Calculated properties

## BaIrAl₂In₂ (space group Pmc2₁)
DFT (r2SCAN) results
mean nearest-neighbour (NN) distance of aluminum for a coordination number of 2: 2.602 Å

## La3AlGa3 (space group Imm2)
DFT (r2SCAN) results
mean nearest-neighbour (NN) distance of aluminum for a coordination number of 2: 2.537 Å